formula & symmetry & theory & formation energy [eV/atom] \\
\hline
ordered Mg0.25Cd0.75S0.5Se0.5 & Fmm2 & HSE06 & -0.92 \\